With DD-PBE0 on HSE06 geometries, we obtain for a vacancy–N defect pair (V_La–N_O) in A-lanthanum sesquioxide (charge +1, spin 1/2, on the O site with 4 La at a mean 2.39 Å, about C1 symmetry, nucleus: La with 7 O at 2.35 to 2.68 Å and 1 N at 3.24 Å, 3.24 Å from the atom with the most spin) (remark: the isotropic part lacks core polarization) a ¹³⁹La isotropic hyperfine coupling constant of -1.57 MHz and a b(¹³⁹La) (A∥ = a_iso + 2b) of 1.15 MHz.